crystal	space group	system	theory	remark	result
TiAlPbLaO<sub>6</sub>	P4<sub>2</sub>/mmc, #131	-	r2SCAN	-	density 7.436 g/cc; average nearest-neighbor distance ⟨d<sub>NN</sub>⟩ 2.081 Å; lattice parameter a 5.445 Å; unit-cell parameter c 7.788 Å
VTiBa<sub>2</sub>S<sub>6</sub>	P-3m1, #164	-	LDA	doubtful	DOS within ~0.2 eV of E<sub>F</sub> 0.338 states/eV per atom
MoNbN<sub>2</sub>	P3m1, #156	-	r2SCAN	-	lattice parameter a 2.892 Å; unit-cell parameter c 11.51 Å; density 8.637 g/cc; average nearest-neighbor distance ⟨d<sub>NN</sub>⟩ 2.179 Å; minimum first-shell distance around Nb 2.191 Å; maximum first-shell Nb–neighbour separation r<sub>max</sub> 2.278 Å
B2 YRh	Pm-3m	at 4 GPa	revPBE	doubtful	DOS within ~0.2 eV of E<sub>F</sub> 0.526 states/eV per atom; ⟨v<sub>F</sub>⟩ 4.921 10⁵ m/s
MoReO<sub>6</sub>	Imma, #74	at 4.5 GPa	r2SCAN	-	lattice parameter a 7.464 Å; lattice constant b 7.473 Å; unit-cell parameter c 7.632 Å; density 5.900 g/cc; average nearest-neighbor distance ⟨d<sub>NN</sub>⟩ 1.819 Å
LiSrAlF6	P-31c	-	PBE	-	average electron effective mass 0.57 m_e
Ni4GeSn	P-6m2	at 5 GPa	AM05	-	volume 12.3 Å³/atom
V<sub>6</sub>PN<sub>2</sub>	P-31m, #162	P-31m order with 33% unlike pairs	PBE	-	volume 11.9 Å³/atom
La<sub>2</sub>ZnO<sub>4</sub>	I4/mmm, #139	-	PBEsol	-	C13 109.7 GPa; C33 274.6 GPa; C44 51.97 GPa; Poisson's ratio from the Hill-averaged bulk and shear moduli 0.323; longitudinal wave speed c<sub>L</sub> in a polycrystal 5.747 km/s; speed of sound (shear waves, polycrystal) 2.936 km/s
HfZr2TiN4	C2/m	-	PET-MAD-S 1.6 (machine-learned potential)	without LO-TO splitting	highest-frequency Γ mode without LO–TO splitting 548 cm⁻¹
LiMn	Pm-3m, #221	on the lattice of MnV	PBEsol	-	average nearest-neighbor distance ⟨d<sub>NN</sub>⟩ 2.457 Å; average distance from the Li site to its 8 nearest neighbors 2.457 Å
Nb<sub>4</sub>Ta<sub>3</sub>N<sub>7</sub>	I4/mmm, #139	-	optB88-vdW	-	DOS within ~0.4 eV of E<sub>F</sub> 0.458 states/eV per atom